First-principles data

ordered Mg0.5Hg0.25Zn0.25Te0.5Se0.5 (Pmm2, #25); DFT (r2SCAN); highest phonon frequency at q = 0 for the cell used in the calculation 276.3 cm^-1; energy of mixing ΔE_mix (reference states: Mg2HgZnTe4 and Mg2HgZnSe4, both in space group Pmm2) 18.96 meV atom⁻¹
TiSi2C3 (P3m1, #156); MACE-MPA-0 (machine-learned potential); ΔE_f -0.13 eV/atom